Computed values

Compound	Space group	Case	Functional	Intrinsic resistivity at 300 K [μΩ·cm]	observed
Ti₃VC₂	No. 166	-	DFT (PBEsol)	41	-
ordered Zr₀.₅Ti₀.₅C	No. 123	-	r2SCAN meta-GGA	26	-
Hf2CS MAX phase	P63/mmc	-	r2SCAN meta-GGA	14	-
Ti₃SnN₂	No. 194	-	DFT (PBEsol)	52	-
Ir₂ZnGe	No. 123	-	DFT (PBEsol)	11	-
CaHfNbIr₂	No. 119	-	r2SCAN meta-GGA	25	-
TaGeSi	No. 12	-	r2SCAN meta-GGA	11	TaGeSi (P6222): resistivity 60 μΩ cm (298 K)
Y2TiNiCu2Al3	Amm2	-	r2SCAN meta-GGA	87	-
LaMgPd₂Zn	No. 119	-	DFT (PBEsol)	18	-
hcp hafnium metal	-	+1% equibiaxial strain in (101̄0)	r2SCAN meta-GGA	29	unstrained Hf (hcp, P63/mmc): resistivity 35.1 μΩ cm (298 K)
LaCoIrGe₂	No. 119	-	DFT (PBEsol)	19	-
MgZr₂Ga	No. 123	-	r2SCAN meta-GGA	35	-
Ba₂CuAg	No. 160	-	r2SCAN meta-GGA	29	-
Ag₂LaAs₂	No. 164	-	DFT (PBEsol)	23	-
L11 PtPd	-	-	r2SCAN meta-GGA	10	-
CaCuSi₂	No. 194	-	r2SCAN meta-GGA	22	-